DFT results

Si$_2$H$_6$* → SiH$_3$SiH$_2$* + H* on Mo(110) precovered with 2.9 (CH$_3$)$_3$CN/nm², periodic surface cell of 1.75 square nanometres
functional: r²SCAN+rVV10//rev-vdW-DF2
remark: the same calculation in rev-vdW-DF2 missed its lab check on clean surfaces' barriers; the saddle is mainly another motion than the bond's breaking
apparent activation energy relative to the gas-phase reactant: -0.07 eV

reaction Ru(acac)3* → Ru(CH3C(O)CHC(CH2)O)(acac)2* + H* on Ru(0001) precovered with 5.0 H per nm², 1.59 nm² cell, acac: acetylacetonate
functional: optB88-vdW//rev-vdW-DF2
remark: the same calculation in rev-vdW-DF2 missed its lab check on clean surfaces' barriers; the search may have missed a lower arrangement of the layer; any barrier to entering the layer is left out
apparent activation energy relative to the gas-phase reactant: -2.67 eV

AlH$_2$F(ads) → AlHF(ads) + H(ads) on the Rh(111) surface
functional: rev-vdW-DF2
remark: this method missed its lab check
apparent activation energy relative to the gas-phase reactant: -3.54 eV